Computed values

r2SCAN gives cubic BaRuIn$_{3}$ (#221) a DOS at E$_{F}$ of 0.55 per eV per atom. r2SCAN+U predicts that NaCrGe$_{2}$O$_{6}$ pyroxene has a second-order elastic constant C$_{44}$ of 61.5 GPa, a second-order elastic constant C$_{55}$ of 29.8 GPa, a second-order elastic constant C$_{66}$ of 77.0 GPa, a second-order elastic constant C$_{15}$ of 28.3 GPa, a second-order elastic constant C$_{25}$ of 18.9 GPa and a second-order elastic constant C$_{35}$ of 16.4 GPa. r2SCAN gives tetragonal Ti$_{3}$RuIr$_{2}$ (#123) (remark: metallic, and in good metals electrons carry most of the heat) a B/G ratio of 2.48, a compressional wave velocity of 5.51 km s⁻¹, a shear wave velocity of 2.82 km s⁻¹, an average speed of sound of 3.16 km s⁻¹, a T$_{D}$ of 384 K and a κ$_{min}$ of 1.0 W/(m K). HSE06 predicts that rhombohedral Cu$_{4}$Ti$_{7}$S$_{16}$ (#160) has a calculated band-gap energy of 0.40 eV.